{"formula": "defect chalcopyrite CdAl2Te4", "xc": "PBEsol", "E_form [eV/atom]": -0.40}
{"formula": "Al3PAsSb", "sg": "P3m1", "case": "neutral Sb vacancy, 24-atom cell", "xc": "PBE0", "remark": "doubtful", "total magnetization of the cell [Bohr magnetons]": 0.500, "maximum local spin moment [Bohr magnetons]": 0.043}
{"formula": "MnVAlB2", "sg": "C2/m", "xc": "LDA", "average DOS within approximately ±0.4 eV of the Fermi level [states/eV per atom]": 0.504}
{"formula": "Mg3ZnGe2Si2N8", "sg": "P1", "xc": "PBE", "theoretical density [g/cm³]": 4.130, "mean NN distance [Å]": 1.868, "lattice constant a [Å]": 5.134, "unit-cell edge length b [Å]": 5.409, "c-axis length [Å]": 6.542, "mean separation ⟨d⟩ between magnesium and its 4 closest neighbors [Å]": 2.106}
{"formula": "YScInN3", "sg": "Imm2", "case": "(010) surface, 4.7 Å film", "xc": "PBEsol", "theoretical direct gap E_g,dir [eV]": 1.634}
{"formula": "CdZnSSe", "sg": "P3m1", "case": "(11-20) surface, 8.2 Å film", "xc": "PBE", "electron affinity (EA) [eV]": 4.09}
{"formula": "Nb2SC MAX phase", "sg": "P63/mmc", "case": "N substituting for C, 1 in 8", "xc": "PBEsol", "lattice constant a [Å]": 3.259, "c-axis length [Å]": 11.58, "average distance from the dopant site to its 6 nearest neighbors [Å]": 2.174, "relative change in volume per atom [%]": -0.200}
{"formula": "W2MoSi6", "sg": "Fmmm", "case": "(010)-oriented surface, 3.9 Å film", "xc": "PBE", "mean NN distance [Å]": 2.516, "z_max − z_min of the slab's atomic positions [Å]": 2.484, "shortest interatomic distance [Å]": 2.467}
{"formula": "Ta2O5 (tantalum pentoxide)", "sg": "Cmmm", "case": "titanium substitutional on tantalum, 1 in 8", "xc": "LDA+U", "remark": "doubtful", "total magnetization of the cell [Bohr magnetons]": 0.105, "maximum local spin moment [Bohr magnetons]": 0.014}
{"formula": "rutile iridium oxide", "xc": "PBEsol", "average DOS within approximately ±0.4 eV of the Fermi level [states/eV per atom]": 0.483}
{"formula": "Si3GeSn2", "sg": "I-4m2", "xc": "HSEsol", "theoretical direct gap E_g,dir [eV]": 0.799}
{"formula": "HfTiSi4", "sg": "P2/c", "case": "neutral antisite titanium on the hafnium sublattice, 24-atom cell", "xc": "PBE", "average DOS within approximately ±0.4 eV of the Fermi level [states/eV per atom]": 0.349}
{"formula": "In", "sg": "I4/mmm", "case": "(001) surface, 4.3 Å film", "xc": "PBE+D3(BJ)", "remark": "doubtful: it includes the strain energy of another functional's geometry", "surface energy γ [J/m2]": 0.68, "expt.": "In (I4/mmm): mean surface energy = 0.674 J/m² (high temperature, near melting point)"}
{"formula": "GeBi4Te7", "sg": "P-3m1", "case": "neutral antisite germanium on the bismuth sublattice (site 2 of 2), 36-atom cell, from the pure elements", "xc": "vdW-DF-cx", "remark": "doubtful: it includes the strain energy of another functional's geometry", "formation enthalpy [eV]": 0.71}
{"formula": "TiNbAlC", "sg": "P-6m2", "xc": "r²SCAN", "mean atomic volume [A^3/atom]": 14.1}
{"formula": "PbBr2 (lead bromide)", "sg": "P6_3mc", "case": "isolated sheet, 2 layers", "xc": "rev-vdW-DF2", "mean NN distance [Å]": 3.057, "distance between the outermost atomic planes [Å]": 9.768, "mean interlayer spacing ⟨d⟩ [Å]": 6.361}
{"formula": "Tl2TiF6", "sg": "P-3m1", "case": "(11-20) surface, 11.8 Å film", "xc": "r²SCAN", "remark": "doubtful: it includes the strain energy of another functional's geometry", "surface energy γ [J/m2]": 0.22}
{"formula": "Li2Mg", "sg": "Cmcm", "case": "(100)-oriented surface, 7.3 Å film", "xc": "r2SCAN+D3(BJ)", "E_vac − E_F [eV]": 3.33}
{"formula": "AlN", "sg": "F-43m", "case": "(110) surface, 6.2 Å film", "xc": "HSE06", "ionization potential (IP) [eV]": 6.61, "expt.": "AlN (P63mc): ionisation energy = 9.5 eV (air-exposed epitaxial film, unchanged after sputter and anneal, synchrotron ARUPS)"}
{"formula": "InGa3As4", "sg": "P-43m", "case": "neutral As vacancy, 32-atom cell", "xc": "r²SCAN", "theoretical widest band gap in the vicinity of the Fermi level [eV]": 0.574, "theoretical HOMO-LUMO energy gap ΔE_HL [eV]": 0.000, "expt.": "In0.25Ga0.75As (alloy, F-43m): band gap = 1.18 eV (film, strained on GaAs, optical measurement)"}
{"formula": "In2Ga3AlN6", "sg": "P3m1", "xc": "revPBE", "theoretical widest band gap in the vicinity of the Fermi level [eV]": 0.634, "theoretical HOMO-LUMO energy gap ΔE_HL [eV]": 0.634}
{"formula": "AlInGaSb3", "sg": "P1", "xc": "HSE03", "remark": "doubtful: it includes the strain energy of another functional's geometry", "mixing energy relative to In2GaSb3 and Al2GaSb3 in the Cc structure [meV atom⁻¹]": 1.894}
{"formula": "Cd2Al3GaSe8", "sg": "C2", "xc": "TPSS", "theoretical electronic band gap [eV]": 2.02}
{"formula": "pyrite-type PtBi2", "sg": "Pa-3", "case": "Ag substituting for Pt, 25% Ag", "xc": "PBEsol", "average DOS within approximately ±0.4 eV of the Fermi level [states/eV per atom]": 0.442}